a perovskite cell of 8 SrTiO3 units with co-substitution of 1 Ti by Y and 1 O by F (lowest-energy config. found, stress = 0, SG P1, pseudocubic a ≤ b ≤ c) was studied in PBEsol on r2SCAN+rVV10 geometries (remark: not checked against measurements), where its mean Born dynamical charge of fluorine in the a direction equals -1.32 e, its site-averaged b-axis Born effective charge of fluorine equals -1.30 e and its average dynamical effective charge of fluorine in the c direction equals -2.40 e.